DFT results

When the (10-10) surface of Na3Sr3Sb2Bi (P-62m) (14.2 Å film) is calculated with r2SCAN meta-GGA, the calculated smallest valence-to-conduction band gap at the same k-point is 0.767 eV.